DFT results

| crystal | system | theory | remark | peak absorption cross section at the oxygen K edge (1st peak out of 3) [Mb] | absolute height of the 2nd of 3 peaks in the oxygen K-edge absorption spectrum [Mb] | O K-edge XANES intensity at the top of peak 3 of 3 (as a cross section) [Mb] |
|---|---|---|---|---|---|---|
| amorphous InGaZnO4 | O atom (neighbours Ga at 1.87 Å (which has 4 O), Zn at 1.94 Å (5 O), Zn at 2.07 Å (4 O)), defect-free, quenched sample 5, 1 eV broadening, energy scale calibrated to ZnO's measured peak | r2SCAN with a full core hole | not checked against measurements; a learned potential made the glass | 1.26 | 0.52 | 0.55 |